Computed values

When the etch step (*Si)GeI3 + H2O(g) → *SiH + GeI3(OH)(g) (H2O breaking the last Ge-Si back bond) on Si(111), with one H on each top Si atom (1.15 nm² cell) is calculated with transition-state theory on HSE06-D3(BJ)//r2SCAN+rVV10 (remark: r2SCAN+rVV10 missed its lab check on barriers; a lower path may exist; a structure isn't fully relaxed; its electronic state is in doubt), the log10 of the elementary-step rate per free surface site in s⁻¹ from the gas at p = 1 Torr and T = 25 °C is -35.3, the log10 of the elementary-step rate per free surface site in s⁻¹ from the gas at p = 1 Torr and T = 250 °C is -19.0, the log10 of the elementary-step rate per free surface site in s⁻¹ from the gas at p = 1 Torr and T = 600 °C is -10.2, the log₁₀ of the surface reaction rate constant k (s⁻¹) from the adsorbed state at 25 °C is -30.2 and the log₁₀ of the surface reaction rate constant k (s⁻¹) from the adsorbed state at 250 °C is -12.6.

We ran B3LYP-D4/C-PCM on the first intermediate in the aqueous cleavage of the Si-Si bond of Si(OH)F-Si on an edge of a ten-atom cage cut from silicon and capped with H, as on a (100) face (a cluster model of silicon) by HF with H3O⁺ (3 further explicit waters, etchant at 1 mol/L, its parts already together, associative path; at this point: adduct) and found that its Si-Si bond distance (bond to the leaving group) is 2.348 angstrom.

When gaseous PtCCl2O in the saturated vapor over solid Pt2(CO)2Cl4 (molecular crystal, space group P42/m, 2 formula units per primitive cell) is calculated with PBE0-D4//rev-vdW-DF2 (remark: the same calculation in rev-vdW-DF2 missed its lab check on differences between like compounds; melting and decomposition are ignored; this method overstates metal-organics' vapor pressures, on average over tenfold), the mole fraction in the saturated vapor at a total pressure of 1 Torr is 1.5e-16.

We ran r2SCAN+rVV10 on a surface Hf atom (bonded to 4 O and 2 F, and to N of the adsorbate; 1.0 Å below the adsorbate-free surface's top heavy atom) beside intact adsorbed HNMe2 on fluorinated monoclinic HfO2(001), with 7.6 bridging F per nm² (coverage 0.95 per nm²) (remark: one of several forms of this termination; the surface is metastable, as it has a lower form) and found that its shortest Hf–O bond length is 1.94 angstrom, its distance from Hf to its farthest bonded O neighbor is 2.27 angstrom, its shortest Hf–F bond length is 2.10 angstrom, its distance from Hf to its farthest bonded F neighbor is 2.17 angstrom and its length of the Hf-N bond to the adsorbed species is 2.35 angstrom.

When vanadium incorporated on the molybdenum sublattice in MoN (Pnma) (chemical potentials bounded by the elemental phases or spontaneous vacancy formation, competing compounds not considered) is calculated with DFT-r2SCAN (remark: not checked against measurements; the perfect host can distort, which makes this less sure), the dissolution energy of V from bulk V (Mo-rich) is -1.35 eV and the dissolution energy of V from bulk V (N-rich) is -2.37 eV.

When phosphorus incorporated on the silicon sublattice paired with fluorine incorporated on the oxygen sublattice (PSi–FO) in HfSiO$_4$ (I4$_1$/amd) (lowest-energy configuration for each charge state) is calculated with DD-r2SCAN (remark: not checked against measurements), the P$_{min}$ (q = -4, E$_F$ at VBM), lowest principal value of the elastic dipole tensor P$_{ij}$ (P > 0 for expansion) is 17.9 eV, the intermediate principal value of the elastic dipole tensor (positive = expansive) for charge state -4, Fermi level at the VBM is 26.8 eV and the largest principal value of the elastic dipole tensor in charge state -4 with the Fermi level at the VBM (positive for lattice expansion) is 36.7 eV.

We ran RPBE on rescaled PBEsol geometries on (0001) cleavage through a layer of substitutional Ca on Co sites in Co (P6$_3$/mmc) (Γ_Ca = 4.78 nm⁻² (1 per 4 primitive 2D cells), cell charge q = 0, cleaved between atomic planes spaced by 1.98 Å) (remark: the same calculation in PBEsol missed its lab check) and found that its change in relaxed cleavage energy per calcium atom (energy of segregation from the crystal to the cleaved surface, negative means embrittlement) is -3.69 eV and its relative shift of the relaxed separation work from the pure-crystal value is -70.9 %.

We ran harmonic transition-state theory on r2SCAN+rVV10//rev-vdW-DF2 on the reaction Ir(MeCp)(cod)* → Ir(cod)* + (MeCp)* on Ir(111) precovered with 3.7 NH per nm² (1.61 nm² cell, cod: 1,5-cyclooctadiene) (remark: the same calculation in rev-vdW-DF2 missed its lab check on clean surfaces' barriers; the layer has a lower arrangement that the search missed; the barrier may be too high, as the path starts above the reactants' lowest state; the search may have missed a lower arrangement of the layer; the saddle is mainly another motion than the bond's breaking; may be too fast, as any rise to the separated fragments isn't counted) and found that its log10 of the forward rate coefficient in s⁻¹ at 200 °C is -1.9, its log10 of the forward rate coefficient in s⁻¹ at 300 °C is 0.7, its log10 of the forward rate coefficient in s⁻¹ at 400 °C is 2.5 and its log10 of the probability of reaction per impinging gas molecule at 300 °C, provided the layer does not block it is -6.1.

When the reaction Ru(Me-amd)2(CO)2* → Ru(CH3NC(CH3)NCH2)(Me-amd)(CO)2* + H* on Ru(10-15) precovered with 5.9 CO per nm² (1.69 nm² cell, Me-amd: N,N'-dimethylacetamidinate) is calculated with optB88-vdW//rev-vdW-DF2 (remark: the same calculation in rev-vdW-DF2 missed its lab check on clean surfaces' barriers; it binds differently on the clean surface), the ΔE$_a$,app (covered − clean), with gas-phase reference states is 0.59 eV.

When an extra Re atom in amorphous Zr41Si11N48 (relaxed from the largest voids, mean over sites) is calculated with RPBE on r2SCAN geometries (remark: not checked against measurements; a learned potential made the glass), the E$_{sol}$ (ref. bulk Re) is 1.81 eV.

We ran r2SCAN+rVV10 on the reaction O-Zr(NMe2)3* + H2O → O-Zr(NMe2)2(OH)* + HNMe2 (co-reactant's ligand exchange; following O-H* + Zr(NMe2)4 → O-Zr(NMe2)3* + HNMe2; the grafted Zr is bonded to one O and two OH of the surface) on hydroxylated α-Al$_2$O$_3$(0001), with 15.3 bridging OH per nm² (in-plane supercell area of 1.37 nm²) and found that its change in slab dipole per cell along the outward normal from before to after the step, once any volatile product has left is -0.11 e Å.

When gold incorporated on the aluminum sublattice (AuAl) in wurtzite AlN (charge +2, spin 1, about C3v symmetry, nucleus: Al with 4 N at 1.86 to 1.92 Å, 1.92 Å from the atom with the most spin, mean of 3 alike) is calculated with PBEsol on HSE06 geometries (remark: the sign means little, as η is near 1), the e²qQ/h of ²⁷Al is 6.60 MHz.

We ran DFT-HSE06 on a missing indium atom paired with hafnium incorporated on the indium sublattice (VIn–HfIn) in InGaZnO$_4$ (P2/m) (Ga and Zn ordered in rows, charge -1, spin 1/2, on the In site with 6 O at a mean 2.19 Å and the In site with 6 O at a mean 2.19 Å, about C1 symmetry, nucleus: In with 6 O at 2.11 to 2.26 Å, 3.99 Å from the atom with the most spin) (remark: the isotropic part lacks core polarization) and found that its isotropic part of the ¹¹⁵In hyperfine interaction is -3.22 MHz and its ¹¹⁵In dipolar hyperfine coupling T (A∥ = A$_{iso}$ + 2T) is 0.24 MHz.

We ran DFT-PBEsol on F at the Al(111)/TiN(111) coincidence interface with Ti-terminated TiN (Γ = 1/0.90 atoms/nm², 13:12 interface supercell, twisted by 16.1°, TiN lattice strained -1.7% and -1.7%) (remark: not checked against measurements; an idealized interface, with no sites tried inside the TiN) and found that its segregation energy from its most stable form, off the lattice sites beside an empty Al site, in bulk Al (negative if bound) (most stable site) is -0.68 eV.

When the decomposition of surface-bound HCOOH to surface-bound CHOH and O on Mo(110) with 5.3 coadsorbed I atoms per nm² (in-plane cell area 1.12 nm²) is calculated with harmonic transition-state theory on r2SCAN+rVV10//rev-vdW-DF2 (remark: the same calculation in rev-vdW-DF2 missed its lab check on clean surfaces' barriers), the log10 of the forward rate coefficient in s⁻¹ at 200 °C is 11.7, the log10 of the forward rate coefficient in s⁻¹ at 300 °C is 12.0, the log10 of the forward rate coefficient in s⁻¹ at 400 °C is 12.2 and the 300 °C reverse rate constant per site at unit coverages, log10(k/s⁻¹) is 1.6.

When the reaction O-Zr(NEtMe)(OH)2* + H2O → O-Zr(OH)3* + HNEtMe (co-reactant's ligand exchange; following O-H* + Zr(NEtMe)4 → O-Zr(NEtMe)3* + HNEtMe and then O-Zr(NEtMe)3* + H2O → O-Zr(NEtMe)2(OH)* + HNEtMe and then O-Zr(NEtMe)2(OH)* + H2O → O-Zr(NEtMe)(OH)2* + HNEtMe; the grafted Zr is bonded to one O and one OH of the surface) on low-cristobalite SiO$_2$(101) carrying 4.9 single (Q³) SiOH groups per 100 Å² (in-plane supercell area of 1.63 nm²) is calculated with r2SCAN+rVV10 (remark: this method missed its lab check on barriers), the ΔE‡ relative to the adsorbed reactants is 0.17 eV, the transition state energy E$_{TS}$ referenced to the non-interacting reactants is -0.58 eV, the activation barrier for the reverse reaction, starting from the adsorbed products is 1.07 eV and the overall activation energy (maximum energy increase from any state to any later state, including desorption) is 1.10 eV.